DFT results

compound	case	theory	remark	initial-state O 1s binding-energy shift (relative to its element's mean in the defect-free film) [eV]	initial-state O 1s binding-energy shift (relative to the same atom without the defect) [eV]
amorphous InGaZnO4 of low density (4.75 g/cm³)	O atom (of a hydroxyl; neighbours Ga at 1.89 Å (which has 4 O), Zn at 2.02 Å (4 O); H at 0.966 Å; 0.97 Å from the defect) at an O vacancy holding two H (charge +2; as one H on metal and a hydroxyl; the missing O was bonded to 2 In and 1 Zn; nearest metals In at 2.0 Å, Zn at 2.5 Å, Zn at 2.8 Å, Zn at 3.7 Å and Ga at 4.0 Å)	r2SCAN	not checked against measurements; a learned potential made the glass; includes a lasting rearrangement of the glass; without the cell's charged background, about 0.2 eV higher per unit of positive charge; with the core hole its sign may differ	1.05	0.40